Formula & Symmetry & System & Method & Remark & Result \\
\hline
Mg1 Nb1 Pt2(110) surface & P4/mmm & 8.1-Å-thick slab & MS-PBEl & - & near-Fermi-level density of states (DOS, window half-width ≈ 0.2 eV) 0.755 states/eV per atom \\
Ni5 Pd1(10-10) surface & P-3m1 & 4.4-Å-thick slab & DFT (LDA) & - & near-Fermi-level density of states (DOS, window half-width ≈ 0.2 eV) 2.049 states/eV per atom; spin polarization near EF -80.08 %; maximum atom-resolved spin moment 0.832 Bohr magnetons \\
Ag1 Hf1 Mg1 Zr1 & - & thin film exposing the (110) face, ≈9-Å-thick layer & DFT (r2SCAN) & - & near-Fermi-level density of states (DOS, window half-width ≈ 0.2 eV) 0.843 states/eV per atom \\
LaZrAs & P4/nmm & (100) surface, 10.4 Å film & DFT-PBEsol & - & near-Fermi-level density of states (DOS, window half-width ≈ 0.2 eV) 1.053 states/eV per atom \\
Bi1 Hf1 Te1 & R-3m & 2D form, number of layers: 4 & rev-vdW-DF2 & - & near-Fermi-level density of states (DOS, window half-width ≈ 0.2 eV) 0.473 states/eV per atom \\
Ir1 Mn1 Ti4 & - & thin film exposing the (110) face, ~8 Å thick, outermost Ir replaced by Pt & hybrid DFT (HSE06) & - & near-Fermi-level density of states (DOS, window half-width ≈ 0.2 eV) 0.551 states/eV per atom \\
Al4 Ge1 Pt1(101) surface & P4/mmm & 6.9-Å-thick slab & HISS+SOC & - & near-Fermi-level density of states (DOS, window half-width ≈ 0.2 eV) 0.135 states/eV per atom \\
Bi1 Ti1 Zn1(001) surface & I4/mmm & 13.7-Å-thick slab & DFT-PBEsol & - & near-Fermi-level density of states (DOS, window half-width ≈ 0.2 eV) 0.644 states/eV per atom \\
Ge3 Rh1 Sr1(100) surface & I4mm & 4.4-Å-thick slab & hybrid DFT (HSE06) & - & near-Fermi-level density of states (DOS, window half-width ≈ 0.2 eV) 0.487 states/eV per atom \\
La4YAu5 & P4/mmm & (110) surface, 7.8 Å film & hybrid DFT (HSE06) & - & near-Fermi-level density of states (DOS, window half-width ≈ 0.2 eV) 0.663 states/eV per atom \\
Rh1 V1(100) surface & Cmmm & 14.4-Å-thick slab & DFT-PBEsol & - & near-Fermi-level density of states (DOS, window half-width ≈ 0.2 eV) 1.232 states/eV per atom \\
Ag1 In5(110) surface & P4/mmm & 6.9-Å-thick slab & hybrid DFT (HSE06) & doubtful & near-Fermi-level density of states (DOS, window half-width ≈ 0.2 eV) 0.265 states/eV per atom \\
Pd1 Pt1 Si4(11-20) surface & R-3m & 4.1-Å-thick slab & DFT (r2SCAN) & - & near-Fermi-level density of states (DOS, window half-width ≈ 0.2 eV) 0.312 states/eV per atom \\
N4 Nb2 Ta1 Ti1(110) surface & P4mm & 8.6-Å-thick slab & r2SCAN+D3(BJ)-ATM & - & near-Fermi-level density of states (DOS, window half-width ≈ 0.2 eV) 0.406 states/eV per atom \\
Nb1 Ni4 P2(001) surface & P4_2/mnm & 8.8-Å-thick slab & hybrid DFT (HSE06) & - & near-Fermi-level density of states (DOS, window half-width ≈ 0.2 eV) 0.380 states/eV per atom \\
Co1 Cu3 Ni1(11-20) surface & R3m & 3.7-Å-thick slab & DFT-PBEsol & - & near-Fermi-level density of states (DOS, window half-width ≈ 0.2 eV) 0.930 states/eV per atom; spin polarization near EF -57.68 %; maximum atom-resolved spin moment 1.899 Bohr magnetons \\